Calculated properties

formula; case; method; remark; harmonic vibrational wavenumber ν̃ [cm^-1]; harmonic frequency with H replaced by D [cm^-1]
α-cristobalite SiO2(101) with 4.9 single silanols per nm²; band of the Si-O stretch of OH bonded to Hf and Si (one mode per cell) at the reacting site after the step Ta-O-H* + HfCl4 → Ta-O-HfCl3* + HCl (earlier: TaCl5 binds at O-H and loses Cl as HCl, then H2O replaces the grafted group's Cl with OH, releasing HCl (four times)), 1.6 nm² cell; r2SCAN+rVV10; "such values missed their lab check in r2SCAN+rVV10; the product may have lower forms"; 853; 855